Computed values

Ru(0001) with no preadsorbed species, band of the symmetric Ru-O stretch of OH bonded to three Ru (one mode per cell) at the reacting site after the step H2O → OH* + H* (H2O dissociates at a bond to H), cell covering 1.0 square nanometres; rev-vdW-DF2 (remark: the product may have lower forms); average bond length for the stretching mode 2.177 Å
clean α-Al<sub>2</sub>O<sub>3</sub>(0001) surface, band of the Al-N stretch of N bonded to Al and two C (mixed with the motion of the slab's own bonds; symmetric N-C stretch of CH3 bonded to N; one mode per cell) at the reacting site after the step SiMe2(NMe2)2 → SiMe2(NMe2)* + NMe2*, cell covering 1.4 square nanometres; rev-vdW-DF2 (remark: other bonds also changed, which the equation doesn't show; the product may have lower forms); average bond length for the stretching mode 1.834 Å
β-Si3N4(0001) with 6.0 NH2 and 6.0 NH per nm², band of the symmetric N-H stretch of weakly hydrogen-bonded NH2 bonded to Si (one mode per cell) at the reacting site after the step N-HfCl3* + N2H4 → N-HfCl2(NHNH2)* + HCl (earlier: HfCl4 binds at N-H and loses Cl as HCl), 1.5 nm² cell; PBEsol (remark: the product may have lower forms); average bond length for the stretching mode 1.022 Å
α-cristobalite SiO2(101) with 4.9 single silanols per nm², band of the Hf-N stretch of N bonded to two C and Hf (mixed with the rock of CH3 bonded to N; 2 modes per cell) at the reacting site after the step Hf-O-H* + Hf(NMe2)4 → Hf-O-Hf(NMe2)3* + HNMe2 (earlier: HfCl4 binds at O-H and loses Cl as HCl, then H2O replaces the grafted group's Cl with OH, releasing HCl (three times)), 1.6 nm² cell; r2SCAN+rVV10 (remark: the product may have lower forms); average bond length for the stretching mode 2.034 Å; longitudinal interatomic force constant (Cartesian IFC) of the bond 18.0 eV/Å²; relative contribution of the named vibration to the band 34 %